{"compound": "one N atom replacing one O atom in a-InGaZnO₄", "system": "O site, first coordination shell in the undefected structure: 2 Ga (1.84, 1.88 Å) + 1 Zn (2.03 Å)", "method": "r²SCAN", "remark": "a learned potential made the glass; not checked against measurements, and a related check on crystals missed; one site in one model", "energy of the oxygen vacancy filling reaction with half a molecule of N₂ (defect charge 0 unfilled and -1 filled, Fermi level at the conduction band minimum, negative if favoured) [eV]": 0.35, "energy of the oxygen vacancy filling reaction with half a molecule of N₂ (defect charge +2 unfilled and -1 filled, Fermi level at the conduction band minimum, negative if favoured) [eV]": 0.60}